## cubic LiZrRhSn in No. 216
an optimally tuned hybrid with spin-orbit coupling results
theoretical bandgap energy: 1.65 eV

## BaHfSe3 in P21/c
r²SCAN results
theoretical bandgap energy: 0.49 eV

## cubic Mg4P6ON12 in No. 217
r²SCAN results
theoretical bandgap energy: 4.39 eV

## rhombohedral BN in No. 166
rev-vdW-DF2 results
theoretical bandgap energy: 4.06 eV
lab value: BN (phase not stated): band gap = 6.0 eV